Simulation summary

compound & symmetry & functional & m_e* (DOS) [mₑ] & effective density of states at the conduction band edge at 300 K [per cm³] & energy separation to the next conduction band [eV] & effective hole mass [mₑ] & hole DOS effective mass [mₑ] & N_V (300 K) [per cm³] \\
\hline
C14H18BrF2NO3 & P21 & r2SCAN+rVV10 & 6.8 & 4.5e+20 & 0.00 & 10 & 13 & 1.2e+21 \\